Computed values

Within r²SCAN+rVV10, the reaction Ta-O-H* + SiH(NMe2)3 → Ta-O-SiH(NMe2)2* + HNMe2 (next cycle's ligand exchange; following O-H* + TaCl5 → O-TaCl4* + HCl and then O-TaCl4* + H2O → O-TaCl3(OH)* + HCl and then O-TaCl3(OH)* + H2O → O-TaCl2(OH)2* + HCl and then O-TaCl2(OH)2* + H2O → O-TaCl(OH)3* + HCl and then O-TaCl(OH)3* + H2O → O-Ta(OH)4* + HCl; the grafted Ta is bonded to one O and one OH of the surface) on hydroxylated α-cristobalite SiO₂(101) (single silanols, 4.9 OH/nm²) (in-plane supercell area of 1.63 nm²) is found to have a length of the new Si-O bond in the product of 1.66 Å.
Within r²SCAN+rVV10, the etch step (*N)3Si(OH) + H2O(g) + H2O(g) → (*N)2Si(OH)2 + *NH + H2O(g) (H2O breaking the Si-N back bond, with a second H2O as the proton's relay) on amorphous Si₃N₄ functionalized with NH₂ (4.3/nm²) and NH (4.3/nm²) (at the Si atom initially bonded to one O (1.65 Å) and three N (1.73, 1.78, 1.79 Å), 1.78 Å bond cleaved, 1.16 nm² surface cell) (remark: its edge-sharing tetrahedra may be unusually reactive; one patch of a glass that a learned potential made; one site of one small amorphous model; the surface is metastable, as it has a lower form) is found to have a length of the new Si-O bond in the product of 1.64 Å and a length of the new N-H bond in the product of 1.01 Å.